Computed values

- KCr(SO₄)₂ (potassium chromium(III) sulfate) [No. 147], at 300 K: r2SCAN+U median phonon MFP for thermal transport 6.7 nm
- LuNbO₄ (lutetium niobate) [No. 12], at 600 K: DFT-r2SCAN median phonon MFP for thermal transport 4.0 nm, median velocity of the phonons responsible for heat conduction 2.8 km/s, thermal-conductivity-weighted median phonon lifetime 1.3 ps
- K₂Mg(H₂P₂O₇)₂·2H₂O [No. 2], at 300 K: DFT-r2SCAN median phonon MFP for thermal transport 8.5 nm, thermal-conductivity-weighted median phonon lifetime 3.6 ps
- NiPt(CN)₆ (nickel hexacyanoplatinate) [No. 225], at 300 K: DFT-r2SCAN median phonon MFP for thermal transport 34 nm, thermal-conductivity-weighted median phonon lifetime 8.7 ps
- CaMoN3 [C2/m], at 600 K: DFT-r2SCAN median phonon MFP for thermal transport 9.7 nm, median velocity of the phonons responsible for heat conduction 3.4 km/s, thermal-conductivity-weighted median phonon lifetime 2.7 ps
- K2ScSi4O10F [I4/m], at 300 K: DFT-r2SCAN median phonon MFP for thermal transport 2.9 nm, thermal-conductivity-weighted median phonon lifetime 1.8 ps
- BiMnIn2S6 [P21/m], at 300 K: r2SCAN+rVV10 median phonon MFP for thermal transport 20 nm, median velocity of the phonons responsible for heat conduction 1.6 km/s, thermal-conductivity-weighted median phonon lifetime 11 ps
- Cu2SO4 [C2/c], at 300 K: DFT-r2SCAN median phonon MFP for thermal transport 4.1 nm, thermal-conductivity-weighted median phonon lifetime 2.4 ps
- Bi₄Au₃Ce₃ [No. 220], at 300 K: r2SCAN+rVV10 median phonon MFP for thermal transport 55 nm, median velocity of the phonons responsible for heat conduction 1.6 km/s, thermal-conductivity-weighted median phonon lifetime 31 ps
- KVS₂O₈ [No. 12], at 300 K: r2SCAN+U median phonon MFP for thermal transport 3.2 nm, thermal-conductivity-weighted median phonon lifetime 1.3 ps
- LaCu7O12 [Im-3], at 300 K: DFT-r2SCAN median phonon MFP for thermal transport 120 nm, median velocity of the phonons responsible for heat conduction 3.6 km/s, thermal-conductivity-weighted median phonon lifetime 23 ps
- SrMo3O6(PO4)2 [P21/m], at 600 K: r2SCAN+U median phonon MFP for thermal transport 5.7 nm
- natroxalate (disodium oxalate), at 300 K: DFT-r2SCAN median phonon MFP for thermal transport 7.0 nm
- Cs₂Al₂O₉P₂ [No. 2], at 300 K: DFT-r2SCAN median phonon MFP for thermal transport 2.8 nm
- K₆Si₂O₇ [No. 14], at 300 K: DFT-r2SCAN median phonon MFP for thermal transport 7.0 nm, thermal-conductivity-weighted median phonon lifetime 2.6 ps
- Fe2SiO4 [R-3], at 300 K: r2SCAN+U median phonon MFP for thermal transport 28 nm, median velocity of the phonons responsible for heat conduction 3.7 km/s, thermal-conductivity-weighted median phonon lifetime 6.4 ps
- kieserite-type MgSeO4·H2O [C2/c], at 300 K: DFT-r2SCAN median phonon MFP for thermal transport 19 nm, thermal-conductivity-weighted median phonon lifetime 7.2 ps